## amorphous Al2O3 on bixbyite In2O3(001), O atom (bonded to 1 Al at 1.74 Å and 2 In at 2.08 to 2.20 Å; 3.1 Å from the defect's centre; 0.1 Å into the bixbyite In2O3 from the interface) at an O vacancy with added F (charge +1; 1.4 Å into the amorphous Al2O3 from the interface) in a stack
PBEsol ΔSCF on HSE06 geometries results
remark: atoms' shifts narrowly missed their lab check; one small model of the interface
core-level O 1s binding-energy shift (relative to the mean line inside the bixbyite In2O3 without the defect): 0.71 eV
initial-state part of the O 1s shift (relative to the mean line inside the bixbyite In2O3 without the defect): 0.07 eV
final-state (screening) part of the O 1s shift (relative to the mean line inside the bixbyite In2O3 without the defect): 0.64 eV

## SiO2 on Si(110), O atom (bonded to 1 P at 1.59 Å and 1 Si at 1.60 Å with an angle of 166°; bonded to the added P; 4.0 Å into the amorphous SiO2 from the interface) at a Si dangling bond (backed by three O) with P in place of the Si (charge 0; 4.3 Å into the amorphous SiO2 from the interface) in a stack
r²SCAN ΔSCF on HSE06 geometries results
remark: atoms' shifts narrowly missed their lab check; one small model of the interface
O 1s binding energy shift with respect to the same atom without the defect: 0.04 eV

## single-layer WS2 with an amorphous HfO2 overlayer, O atom (bonded to 3 Hf at 1.97 to 2.20 Å; 2.1 Å from the defect's centre; 3.3 Å into the amorphous HfO2 from the interface) at an O vacancy (charge 0; 4.2 Å into the amorphous HfO2 from the interface) in a stack
r²SCAN ΔSCF on HSE06+D3(BJ) geometries results
remark: atoms' shifts narrowly missed their lab check; one small model of the interface
oxygen 1s binding energy minus its average over the interior of the amorphous HfO2 lacking the defect: 0.18 eV

## amorphous In-Ga-Zn-O (In:Ga:Zn = 1:3:2), O atom (of a hydroxyl; neighbours Zn at 2.03 Å (which has 4 O), In at 2.22 Å (5 O), Ga at 2.27 Å (5 O); H at 0.975 Å; 0.98 Å from the defect) at interstitial H (charge +1; as a hydroxyl; nearest metals Zn at 2.2 Å, Zn at 2.4 Å, In at 2.6 Å, Zn at 2.6 Å and Ga at 2.9 Å)
LAK ΔSCF on r²SCAN geometries results
remark: a learned potential made the glass; without the cell's charged background, about 0.2 eV higher per unit of positive charge
O 1s binding energy relative to the average for oxygen in the defect-free film: 1.18 eV